Simulation summary

MgZnO2:Sn (Pmc2₁, No. 26) with Sn substituting for 3.12% of the Mg (6.6×10²⁰ cm⁻³), ordered alloy, periodic array of neutral dopants, at the undoped r2SCAN lattice, no spin-orbit coupling by LAK on r²SCAN geometries (remark: not checked against measurements) -> shift of the valence band maximum on doping, referenced to the host atomic cores -0.006 eV, spectral weight retained by the valence band edge 95 %, Sn contribution to the valence band maximum 0.0 %
m-HfO2, Hf-site Ti paired with Hf-site Si (Ti(Hf)–Si(Hf)), charge 0, atom: O with 1 Si at 1.69 Å and 2 Hf at 2.31 to 2.37 Å, 1.7 Å from the defect by r²SCAN ΔSCF (remark: such values missed their lab check) -> O 1s XPS chemical shift vs. the equivalent site in the defect-free crystal 0.21 eV, O 1s core-level shift with respect to the site-averaged pristine bulk value 0.46 eV, O 1s initial-state CLS vs. the equivalent site in defect-free bulk 0.04 eV, final-state contribution to the O 1s core-level shift relative to the same site in the perfect crystal 0.17 eV
clean (0001) surface of ruthenium, band of the Co-C stretch of CH bonded to two C and Co (mixed with the skeletal bend at CH bonded to two C and Co; one mode per cell) at the reacting site after the step CoCp(CO)2 → Co(C5H5)(CO)* + CO*, 1.0 nm² cell by r²SCAN+rVV10 (remark: the product may have lower forms) -> mean length of the bonds involved in the stretch 2.079 angstrom, Cartesian force constant of the bonded pair projected onto the bond axis 5.0 eV/Å², proportion of the band due to the named motion 62 %
amorphous In-Zn oxide (In:Zn = 1:2), Zn atom (bonded to 4 O at 1.92 to 2.07 Å) (the lower in coupling of 2 such), defect-free, quenched sample 4 by HSE06 on r²SCAN geometries (remark: such values missed their lab check; a learned potential made the glass) -> C_Q(⁶⁷Zn) -23.4 MHz
single Cu adatom at a square-microfacet (A-type) step on the Ti(0001) surface by r²SCAN+rVV10 (remark: this method missed its lab check on metal adatoms) -> E_ad at the lower side of the step edge (isolated-atom reference, negative = stable) -4.350 eV
polar o-phase (Pca21) ZrO2 (111) film with 6 layers of metal ions and vacuum on both sides, polar axis c, 1×2 cell, with 2 × (OH⁻ added on the positive face and H⁺ added on the negative face), doped with 2 Y for Zr and 1 O vacancy per 92 Å² cell, dopants in the middle layers by r²SCAN+rVV10 (remark: not checked against measurements) -> mean change on doping in the bond vectors of cation layer 1, counted from the polarization's positive face 0.18 angstrom, mean change on doping in the bond vectors of cation layer 2, counted from the polarization's positive face 0.18 angstrom, mean change on doping in the bond vectors of cation layer 3, counted from the polarization's positive face 0.25 angstrom, mean change on doping in the bond vectors of cation layer 4, counted from the polarization's positive face 0.08 angstrom, mean change on doping in the bond vectors of cation layer 5, counted from the polarization's positive face 0.02 angstrom, mean change on doping in the bond vectors of cation layer 6, counted from the polarization's positive face 0.01 angstrom
monoclinic ZrO2 (P21/c), Nb on Zr's site next to interstitial H, charge +1, spin 1/2, about C1 symmetry, nucleus: O with 1 Nb at 2.15 Å and 3 Zr at 2.17 to 2.28 Å, 2.15 Å from the atom with the most spin by r²SCAN on HSE06 geometries (remark: in a test radical the isotropic part was over 25% off the all-electron value) -> isotropic ¹⁷O hyperfine constant A_iso -3.32 MHz, A_dip(¹⁷O) (A∥ = A_iso + 2A_dip) -3.05 MHz
(001)-oriented polar orthorhombic Hf0.5Zr0.5O2 (space group Pca2_1) between short-circuited (110)-oriented tungsten electrodes, 8 cation planes thick, ordered alloy, bcc W strained to fit the film, abrupt single-domain model, polarization counted from cubic fluorite, with 1/2 H added for each outermost cation at its top interface, at the bottom electrode by r²SCAN+rVV10 (remark: this method missed its lab check; includes any change in the interface's bonding) -> n-type Schottky barrier for P away from the electrode relative to P toward it -0.49 eV, effective interfacial screening length -0.038 angstrom